rev-vdW-DF2 gives an ordered monolayer of the phosphonic acid C4H11O3P (R-PO(OH)2 → RPO3* + H2, R = butyl) on bare Ag(111) (3.47 molecules per nm², 1 per cell) (remark: this kind of calculation missed its lab check; such changes were mostly too negative) a work function shift relative to the uncoated surface of 0.07 eV.
harmonic transition-state theory on rev-vdW-DF2 gives the CHCHCCCHCHCC + O → CCHCCCHCHCC + OH reaction with all species adsorbed on Rh(100) (remark: this method missed its lab check on barriers) a log₁₀(k_1/s⁻¹), forward step, per site with θ = 1 for each adsorbed reactant, T = 200 °C of 0.3, a log₁₀(k_1/s⁻¹), forward step, per site with θ = 1 for each adsorbed reactant, T = 300 °C of 2.4, a log₁₀(k_1/s⁻¹), forward step, per site with θ = 1 for each adsorbed reactant, T = 400 °C of 4.0 and a log10 of the reverse rate constant in s⁻¹ at 300 °C, per site at unit coverages of 3.0.
rev-vdW-DF2 gives gaseous Os(C10H22N2)O2 (C10H22N2 has SMILES CC(C)(C)[N-]CC[N-]C(C)(C)C) (from the crystal with space group Pbcn, 4 formula units per primitive cell) a dipole moment μ of 4.81 D, a lowest vibrational frequency in the harmonic approximation of 28 cm^-1, a mean Os-O bond length of 1.743 angstrom and a mean Os-N bond length of 1.905 angstrom.
DD-PBE0 on HSE06 geometries predicts that a pair made of Ca replacing Hf and F replacing O in monoclinic HfO2 (charge 0, spin 1/2, on the O site with 3 Hf at a mean 2.08 Å, about C1 symmetry, nucleus: O with 2 Hf at 2.04 to 2.12 Å, 1 O at 2.13 Å and 1 Ca at 2.35 Å, with the most spin) (remark: this charge is never the stable one) has a ¹⁷O hyperfine coupling (A_xx + A_yy + A_zz)/3 of -44.0 MHz, an anisotropic ¹⁷O hyperfine coupling constant b (A∥ = a + 2b) of -96.2 MHz, a ¹⁷O quadrupolar coupling constant C_Q of -10.5 MHz and a spin-up minus spin-down electron count in the atom's Voronoi cell of 0.605 electrons.
HSE06 hybrid DFT gives In on Zn's site next to a vacancy of O in wurtzite ZnO [P63mc] (in its lowest form at each charge) (remark: not checked against measurements) an algebraically smallest eigenvalue of P_ij, the elastic dipole tensor, in the +1 charge state with E_F at the valence-band edge (positive if the crystal expands) of 2.3 eV, an intermediate principal double-force moment of the defect (elastic dipole, positive = expansive), charge +1, Fermi level at the top of the valence band of 3.2 eV and a largest principal value of the elastic dipole tensor in charge state +1 with the Fermi level at the VBM (positive for lattice expansion) of 3.5 eV.
r2SCAN molecular dynamics predicts that one impact of a neutral 25 eV Kr atom on clean Si(100)-p(2×2) asymmetric-dimer surface after addition of 13.5 F/nm² (normal incidence, impact parameters 0.72 Å to F (1.0 Å above the surface) and 1.81 Å to Si (0.2 Å below), slab at 0 K, depth measured from the topmost host atom, positive inward) (remark: one trajectory, not a mean) has a depth of the incident particle at 55.9 fs of -1.11 angstrom, a depth of the incident particle at 76.8 fs of -0.54 angstrom, a depth of the incident particle at 235.9 fs of 0.72 angstrom, a depth of the incident particle at 337 fs of -0.27 angstrom, a depth of the incident particle at 421 fs of -1.57 angstrom and a depth of the incident particle at 541 fs of -3.65 angstrom.
HSE06 ΔSCF gives a Si atom (bonded to 1 H at 1.48 Å and 3 Si at 2.32 to 2.33 Å; bonded to the added H; 2.0 Å into the Si from the interface) at a Si vacancy with added 2 H (charge 0; 3.4 Å into the Si from the interface) in a stack of SiO2-covered Si(001) (model #3) (remark: atoms' shifts narrowly missed their lab check; one small model of the interface; the frozen core made Si's shifts 12% too large in test molecules) a Si 2p core-level shift relative to the same atom in the defect-free structure of 0.00 eV.
RPBE//rev-vdW-DF2 gives the elementary step SiH3CH3* → CH3* + SiH3* on the Si-terminated tetragonal WSi2(112) slab bearing 14.5 additional Si adatoms per nm² (A = 1.24 nm²) (remark: the surface itself rearranges; an adsorbed state may be short-lived; the layer rearranges into a lower form than its reference; the search may have missed a lower arrangement of the layer) a reverse activation barrier from the separately adsorbed products of 3.26 eV.
DD-r2SCAN gives a pair made of C replacing Si and H in an interstitial position in alpha-quartz SiO2 (total magnetic moment 0 μB for q = +1 and 1 μB for q = 0, metastable configuration at q = 0) (remark: one charge is never the lowest (negative U)) an E(+/0) - E_VBM of 6.71 eV and an E_CBM - E(+/0) of 3.87 eV.
HSE06 ΔSCF on r2SCAN+rVV10 geometries gives an N atom (in H6NSi2; bonded to 2 Si, and to Si of the surface) of reacted trisilylamine (split into SiH3 (on Ge) and H6NSi2 (on Si)) on pristine Si0.5Ge0.5(100) with buckled dimers in a p(2×2) arrangement (at a coverage of 0.82/nm²) (remark: not checked against measurements; one random arrangement of the alloy; other products may be lower) a nitrogen 1s core-electron binding energy shift (ΔCEBE) from N bonded to 3 Si in gaseous SiH3(NSi2H6) of -1.54 eV.
DD-RSH-CAM predicts that Ta on Al's site in GaAlSb2 [P-4m2] (an ordered alloy) has a ZPL of the conduction-band-to-defect transition (initial charge state +1) of 0.97 eV, a reorganization energy for electron capture by the q = +1 defect of 0.06 eV, a luminescence peak if a centre of charge +1 captures an electron radiatively of 0.91 eV and a full width at half maximum of the emission band at 300 K for electron capture at charge +1 of 0.13 eV.
HSE06 + one-dimensional multiphonon theory gives Ag on Sn's site in rutile SnO2 [P42/mnm] (net spin 2 μB at charge -1 and 1 μB at charge -2) (remark: depends on where the coupling is taken; such values missed their lab check badly, and real capture can be far faster) a direct NMP electron capture cross section, 300 K, charge state -1 of 2e-20 cm², a direct NMP electron capture cross section, 150 K, charge state -1 of 7.7e-22 cm², a direct NMP electron capture cross section, 450 K, charge state -1 of 1.2e-19 cm², an electron trapping coefficient at 300 K via direct multiphonon emission, trap charge state -1 prior to capture of 5e-13 cm³/s and an E_a of the electron capture cross section around 300 K, defect initially in charge state -1 of 0.13 eV.